Calculated properties

We ran PBEsol ΔSCF on r2SCAN+rVV10 geometries on a surface Mo atom (bonded to 10 Mo, and to C of the adsorbate; 0.1 Å above the adsorbate-free surface's top heavy atom) beside intact adsorbed 1,3-dimethylimidazol-2-ylidene on bare Mo(110) (coverage 0.89 per nm²) (remark: its lab check passed, but had no case like this) and found that its Mo 3d5/2 core-level binding energy (CLBE, Fermi-level reference, aligned to one measured peak) is 227.70 eV and its molybdenum 3d5/2 core-electron binding energy shift (ΔCEBE) from the same level in the substrate is -0.20 eV.